Computed values

[DFT-PBE] LiNaNbO6Ta (space group C2): average distance from Li to its 4 nearest neighbors = 2.051 Å, average distance from Na to its 4 nearest neighbors = 2.387 Å
[DFT-PBE] Li3NaNb2O12Ta2 (space group Cm): average distance from Li to its 4 nearest neighbors = 2.064 Å, average distance from Na to its 4 nearest neighbors = 2.267 Å
[DFT-PBEsol] InLi2Na2O6V (space group Cm): average distance from Li to its 4 nearest neighbors = 2.271 Å, average distance from Na to its 4 nearest neighbors = 2.248 Å